Calculated properties

crystal	case	method	result
gaseous Mo(NtBu)2⁻	quartet, anion of: bis(tert-butylimido)molybdenum	ωB97X-D3(BJ)	ZPVE 6.842 eV
gaseous CH3Br	name: bromomethane	ωB97X-D3(BJ)	ZPVE 1.022 eV; harmonic wavenumber of the lowest-frequency vibration 649 cm^-1; harmonic wavenumber of the highest-frequency mode 3217 cm^-1